Computed values

a-In–Ga–Zn–O with cation ratio In:Ga:Zn = 2:3:1, In atom (bonded to 5 O; 3.51 Å from the defect) at interstitial H (charge +1; as a hydroxyl; nearest metals Ga at 2.4 Å, Zn at 2.8 Å, In at 2.8 Å, In at 3.4 Å and In at 3.5 Å) by LAK on r2SCAN geometries (remark: such values missed their lab check, which had only other elements; a learned potential made the glass) → quadrupole coupling C_Q of ¹¹⁵In -152 MHz
a-In–Ga–Zn–O with cation ratio In:Ga:Zn = 2:1:1, In atom (neighbours O at 2.06, 2.14, 2.21 and 2.30 Å; H at 1.78 Å; nearest metal In at 3.14 Å; 1.78 Å from the defect) at an O vacancy holding one H (charge -1; as H on metal; the missing O was bonded to 3 In and 1 Zn; nearest metals In at 2.0 Å, In at 2.1 Å, Zn at 2.3 Å, In at 2.5 Å and Zn at 3.3 Å) by r2SCAN (remark: such values missed their lab check, which had only other elements; a learned potential made the glass; it may ionize in a larger cell; metals trap two of the electrons, and in HSE06 such forms are almost never as stable as charge +1; includes a lasting rearrangement of the glass) → quadrupole coupling C_Q of ¹¹⁵In -416 MHz, field-gradient asymmetry η 0.60
amorphous InGaZnO4 with a low mass density of 5.53 g cm⁻³, In atom (bonded to 4 O; to 5 O without the defect; 2.64 Å from the defect) at an O vacancy holding one H (charge +1; as H on metal; the missing O was bonded to 3 In and 1 Ga; nearest metals Ga at 1.9 Å, In at 2.2 Å, In at 2.4 Å, In at 2.6 Å and Zn at 3.3 Å) by LAK on r2SCAN geometries (remark: such values missed their lab check, which had only other elements; a learned potential made the glass; includes a lasting rearrangement of the glass; the sign means little, as η is near 1) → quadrupole coupling C_Q of ¹¹⁵In -182 MHz
amorphous In2O3, In atom (bonded to 6 O; 3.96 Å from the defect) at an O vacancy (charge +2; the missing O was bonded to 3 In; nearest metals In at 2.5 Å, In at 2.7 Å, In at 2.8 Å, In at 2.9 Å and In at 3.6 Å) by r2SCAN (remark: such values missed their lab check, which had only other elements; a learned potential made the glass) → quadrupole coupling C_Q of ¹¹⁵In 175 MHz, field-gradient asymmetry η 0.24
non-crystalline In-Zn oxide of metal composition In:Zn = 1:2, In atom (bonded to 6 O; 3.48 Å from the defect) at an O vacancy (charge +2; the missing O was bonded to 4 In; nearest metals In at 2.4 Å, In at 2.4 Å, In at 2.5 Å, In at 2.7 Å and Zn at 3.0 Å) by r2SCAN (remark: such values missed their lab check, which had only other elements; a learned potential made the glass; the structure isn't a minimum in HSE06) → quadrupole coupling C_Q of ¹¹⁵In 239 MHz, field-gradient asymmetry η 0.84
a-In–Ga–Zn–O with cation ratio In:Ga:Zn = 2:1:2, In atom (bonded to 5 O and 1 H; to 6 O without the defect; 2.01 Å from the defect) at an O vacancy holding two H (charge +2; as one H on metal and a hydroxyl; the missing O was bonded to 2 In and 2 Zn; nearest metals In at 2.2 Å, In at 2.6 Å, Zn at 2.7 Å, Zn at 3.0 Å and In at 3.8 Å) by HSE06 on r2SCAN geometries (remark: such values missed their lab check, which had only other elements; a learned potential made the glass; the structure isn't a minimum in HSE06) → quadrupole coupling C_Q of ¹¹⁵In 208 MHz
a-In–Ga–Zn–O with cation ratio In:Ga:Zn = 4:2:3, In atom (bonded to 5 O; to 6 O without the defect; 3.09 Å from the defect) at an O vacancy holding two H (charge 0; as two H on metals; the missing O was bonded to 2 In and 2 Ga; nearest metals Ga at 1.7 Å, Ga at 2.2 Å, In at 2.4 Å, In at 2.4 Å and Zn at 3.6 Å) by LAK on r2SCAN geometries (remark: such values missed their lab check, which had only other elements; a learned potential made the glass) → quadrupole coupling C_Q of ¹¹⁵In -182 MHz
a-In–Ga–Zn–O with cation ratio In:Ga:Zn = 1:3:6, In atom (bonded to 5 O and 1 H; to 6 O without the defect; 1.84 Å from the defect) at interstitial H (charge -1; as H on metal; nearest metals Zn at 1.7 Å, In at 1.8 Å, In at 2.7 Å, Zn at 3.3 Å and In at 3.4 Å) by LAK on r2SCAN geometries (remark: such values missed their lab check, which had only other elements; a learned potential made the glass; usually not the lowest form at this charge; the sign means little, as η is near 1) → quadrupole coupling C_Q of ¹¹⁵In 263 MHz
a-In–Ga–Zn–O with cation ratio In:Ga:Zn = 4:1:1, In atom (bonded to 5 O; 3.08 Å from the defect) at an O vacancy (charge +2; the missing O was bonded to 3 In and 1 Ga; nearest metals In at 2.2 Å, In at 2.3 Å, In at 2.4 Å, Ga at 2.4 Å and In at 3.1 Å) by LAK on r2SCAN geometries (remark: such values missed their lab check, which had only other elements; a learned potential made the glass; the sign means little, as η is near 1) → quadrupole coupling C_Q of ¹¹⁵In -114 MHz
a-In–Ga–Zn–O with cation ratio In:Ga:Zn = 3:1:1, In atom (bonded to 5 O at 2.05 to 2.19 Å), defect-free quenched configuration #4 by LAK on r2SCAN geometries (remark: such values missed their lab check, which had only other elements; a learned potential made the glass) → quadrupole coupling C_Q of ¹¹⁵In 322 MHz
a-In–Ga–Zn–O with cation ratio In:Ga:Zn = 1:1:2, In atom (bonded to 4 O and 1 H; to 4 O without the defect; 1.93 Å from the defect) at interstitial H (charge -1; as H on metal; nearest metals Zn at 1.8 Å, In at 1.9 Å, Zn at 2.9 Å, Ga at 3.0 Å and Zn at 3.2 Å) by r2SCAN (remark: such values missed their lab check, which had only other elements; a learned potential made the glass; usually not the lowest form at this charge) → quadrupole coupling C_Q of ¹¹⁵In 136 MHz, field-gradient asymmetry η 0.26